With r²SCAN, we obtain for Sc₂Os₃Co intermetallic (space group R3̄m) a density of 12.58 g/cm3, a nearest-neighbor distance averaged over all atoms of 2.696 angstrom, a lattice parameter a of 5.148 angstrom, a unit-cell edge length c of 12.42 angstrom and a mean interatomic distance between osmium and its 6 nearest neighbouring atoms of 2.565 angstrom.

Calculations on CdHgO₂ (cadmium mercury oxide) (space group Pmma) (1 + 1 superlattice) with r2SCAN+D3(BJ) yield a density of 10.34 g/cm3, a nearest-neighbor distance averaged over all atoms of 2.293 angstrom, a lattice parameter a of 6.720 angstrom, a unit-cell parameter b of 4.911 angstrom, a unit-cell edge length c of 3.359 angstrom and a mean interatomic distance between mercury and its 2 nearest neighbouring atoms of 2.218 angstrom.